At the PBEsol level, GeVCSn [P3m1] (remark: doubtful: the result may have an error that comes from the set-up or the analysis) shows a mean distance from the V site to its first shell of neighbours of 2.413 Å.